First-principles data

According to RPBE//r2SCAN+rVV10, the reaction O-H* + (O)2Sn(NMe2)2* → (O)3Sn(NMe2)* + HNMe2 (later ligand exchange; following O-H* + Sn(NMe2)4 → O-Sn(NMe2)3* + HNMe2 and then O-H* + O-Sn(NMe2)3* → (O)2Sn(NMe2)2* + HNMe2; the grafted Sn is bonded to two O of the surface) on amorphous SiO2 with 4.1 OH/nm² (1.45 nm² cell) (remark: not checked against measurements; may be largely strain; one patch of a glass that a learned potential made) has an overall reaction energy, products separated of 0.23 eV, a pre-desorption reaction energy (to adsorbed products) of -0.29 eV and an E_des of the gaseous product of 0.51 eV.
At the LAK on r2SCAN geometries level, an O atom (bonded to 1 In and 2 Ga; 2.81 Å from the defect) at interstitial H (charge -1; as H on metal; nearest metals Ga at 1.6 Å, Zn at 3.1 Å, Zn at 3.2 Å, Ga at 3.2 Å and Zn at 3.3 Å) in amorphous InGaZnO4 with a low mass density of 5.24 g cm⁻³ (remark: such values missed their lab check; a learned potential made the glass; usually not the lowest form at this charge) shows a C_Q (e²qQ/h) of ¹⁷O of 4.49 MHz.